First-principles data

RuNi$_{5}$Sn$_{2}$ (space group No. 139) / PBEsol / formation energy per atom: -0.10 eV atom⁻¹
Ru$_{2}$RhAl$_{3}$ (space group No. 123) / PET-OMat-S (machine-learned potential) / lowest optical phonon frequency at Γ (imaginary shown as negative): 116.4 cm⁻¹
Ta$_{4}$CoSi (space group No. 97), uniaxial strain ∥ [110]: +0.8% / HSE03+SOC / computed E$_{gap}$: 0.00 eV
ordered Ba$_{2}$Sb$_{0.5}$As$_{0.5}$ (space group No. 63) / rVV10 / average DOS within approximately ±0.4 eV of the Fermi level: 0.689 states/eV per atom
MgSn$_{2}$GeO$_{4}$ (space group No. 107) / optB88-vdW / computed E$_{gap}$: 1.80 eV
BaRhIrSn$_{2}$ (space group No. 119) / r2SCAN+rVV10+SOC / formation energy per atom: -0.57 eV atom⁻¹
MnIrO3 (space group R-3) / MACE-MPA-0 (machine-learned potential) (remark: not the ground state) / lowest optical phonon frequency at Γ (imaginary shown as negative): 120.8 cm⁻¹
Ru$_{2}$N (space group No. 166), at 8 GPa / PBEsol+SOC / computed E$_{gap}$: 0.00 eV
ordered Ba$_{0.75}$Sr$_{0.25}$C$_{2}$ (space group No. 5) / r2SCAN / highest phonon frequency at q = 0 for the cell used in the calculation: 1903 cm⁻¹ / ΔE$_{mix}$ vs. C2/c BaC$_{2}$ and C2/c SrC$_{2}$: 4.054 meV atom⁻¹
Zr$_{2}$WRh (space group No. 123) / PBEsol / formation energy per atom: -0.36 eV atom⁻¹
SrNiZnAl$_{2}$ (space group No. 107) / HSEsol / computed E$_{gap}$: 0.00 eV
LuTiNO2 (space group I212121) / PBEsol (remark: without LO-TO splitting) / highest-frequency Γ mode without LO–TO splitting: 869 cm⁻¹
CaGe$_{3}$S$_{4}$ (space group No. 6) / LDA / harmonic mean of the directional hole effective masses: 0.111 m_0
Ti2Rh4SiGe (space group Cmmm), +1.5% biaxial strain in the (001) plane / HSE06 / computed E$_{gap}$: 0.00 eV
In$_{6}$NP$_{2}$As$_{3}$ (space group No. 156), (0001) biaxial strain, ε$_{∥}$ = +2%, ε$_{⊥}$ = 0 / r2SCAN (remark: without LO-TO splitting) / highest-frequency Γ mode without LO–TO splitting: 492 cm⁻¹
Ba2O8I3Br (space group C2) / SOGGA (remark: doubtful: it includes the strain energy of another functional's geometry) / formation energy per atom: -1.07 eV atom⁻¹
ordered Ag$_{2}$AuTa$_{0.5}$Nb$_{0.5}$S$_{4}$ (space group No. 115), (001) biaxial strain, ε$_{∥}$ = -3%, ε$_{⊥}$ = 0 / RS-DDH / computed E$_{gap}$: 2.62 eV
Ba$_{2}$SbBr (space group No. 166) / HSE06 / computed E$_{gap}$: 1.55 eV
CaTlSbBr$_{2}$Cl$_{4}$ (space group No. 5), uniaxial strain ∥ [001]: +3% / PBEsol / lowest optical phonon frequency at Γ (imaginary shown as negative): 25.99 cm⁻¹ / average high-frequency dielectric constant: 3.805 / directionally averaged long-wavelength refractive index: 1.951
ordered Mg$_{0.5}$Zn$_{0.5}$BeSe$_{2}$ (space group No. 111) / PET-OMat-S (machine-learned potential) / lowest optical phonon frequency at Γ (imaginary shown as negative): 77.21 cm⁻¹
NbIr$_{4}$ (space group No. 87) / HSE06 / lowest optical phonon frequency at Γ (imaginary shown as negative): 105.8 cm⁻¹
ordered AlSi$_{0.25}$Ge$_{0.75}$P (space group No. 8), (001) in-plane biaxial strain of -1% / r2SCAN / average volume per atom: 20.9 Å3/atom
InCuHgSiS$_{4}$ (space group No. 82), at the lattice parameters of AgCuHgSiS$_{4}$ / HISS (remark: doubtful) / computed E$_{gap}$: 0.55 eV
LiTaIrAl (space group F-43m) / PBEsol / compression modulus: 192 GPa
Sr$_{2}$MnSO$_{6}$ (space group No. 225) / HSE06 (remark: not the ground state) / effective mass of electrons: 0.38 m_0
Cs$_{3}$K$_{2}$AuSb$_{2}$ (space group No. 166), (0001) in-plane biaxial strain of +1.2% / PBEsol (remark: without LO-TO splitting) / highest-frequency Γ mode without LO–TO splitting: 165 cm⁻¹
SnGe$_{4}$C (space group No. 119), (001) biaxial strain, ε$_{∥}$ = +1.5%, ε$_{⊥}$ = 0 / PBEsol+SOC (remark: doubtful: the average over energy may be far from the value at the Fermi level itself, and can even change the other way) / average DOS within approximately ±0.2 eV of the Fermi level: 0.213 states/eV per atom
RuAuSn4 (space group P4/mmm) / r2SCAN / average DOS within approximately ±0.2 eV of the Fermi level: 0.386 states/eV per atom / Drude plasma energy ħω_p averaged over directions: 4.491 eV / Drude ħω_p (ab-plane component): 4.708 eV / intraband plasma energy for polarisation parallel to the c axis: 4.022 eV / orientation-averaged ρλ product: 19.00 10⁻¹⁶ Ω m² / ρλ perpendicular to the c-axis: 17.83 10⁻¹⁶ Ω m²
Pd$_{2}$AgSn$_{2}$ (space group No. 156) / r2SCAN / computed E$_{gap}$: 0.00 eV
B1 gallium nitride, (111) in-plane biaxial strain of -1% / LDA / energy difference ΔE with respect to the unstrained lattice: 3.907 meV atom⁻¹ / direction-averaged in-plane stress σ$_{ip}$ (positive for tension): -6.675 GPa
MgRh$_{5}$ (space group No. 189), (0001) in-plane biaxial strain of -1% / HSE06 / computed E$_{gap}$: 0.00 eV
Ba$_{3}$Mg$_{3}$Sb$_{2}$AsH$_{3}$ (space group No. 146) / HSE06 (remark: without LO-TO splitting) / highest-frequency Γ mode without LO–TO splitting: 1024 cm⁻¹